At the DFT (PBEsol) level, Sc4In2Al3GaN10 in Cm shows a volume of 10.4 Å³ per atom.